{"compound": "SiO2(101) (α-cristobalite, 4.9 single silanols/nm²)", "system": "band of the antisymmetric Si-Cl stretch of Cl bonded to Si (2 modes per cell) at the reacting site after the step O-H* + Si(nPr)Cl3 → O-SiCl3* + C3H8, 1.6 nm² per periodic cell", "method": "DFT-PBEsol", "remark": "not checked against measurements; the product may have lower forms", "infrared intensity I_⊥ (per cell, field perpendicular to the surface plane) [km/mol]": 2.0}